{"formula": "rearranged fluorinated (-111)-oriented monoclinic HfO2 surface with F, after adsorption of 0.8 × 10¹⁴ HF molecules/cm²", "case": "1.31 nm² surface cell", "xc": "r2SCAN+rVV10", "remark": "a rebuilt layer, which a real surface needn't reach", "broken back-bond count per simulation cell": 1}
{"formula": "m-WO3(001), initially bare, θ(HCl) = 2.8 nm⁻²", "case": "1.08 nm² surface cell", "xc": "r2SCAN+rVV10", "broken back-bond count per simulation cell": 0}
{"formula": "Ge(110), with one H on each top Ge atom, after adsorbing 8.8 O per nm²", "case": "1.36 nm² cell", "xc": "r2SCAN+rVV10", "broken back-bond count per simulation cell": 0}
{"formula": "initially unpassivated ruthenium (10-10) surface with chlorine adsorbed to an areal density of 13.1 atoms/nm²", "case": "0.92 nm² surface cell", "xc": "r2SCAN+rVV10", "remark": "a rebuilt layer, which a real surface needn't reach; r2SCAN+rVV10's magnetism here may be an artefact", "broken back-bond count per simulation cell": 8}
{"formula": "Br-for-H exchanged 4H-SiC(000-1) (12.2 per nm²) starting from one H on every top C", "case": "0.98 nm² surface cell", "xc": "r2SCAN+rVV10", "remark": "a rebuilt layer, which a real surface needn't reach; on the hexagonally stacked one of this polytype's two terraces", "broken back-bond count per simulation cell": 12}
{"formula": "clean (2×2) adatom-reconstructed Si(111) surface, with rest atoms, after uptake of 15.6 F atoms/nm²", "case": "1.53 nm² surface cell", "xc": "r2SCAN+rVV10", "remark": "a rebuilt layer, which a real surface needn't reach", "broken back-bond count per simulation cell": 24}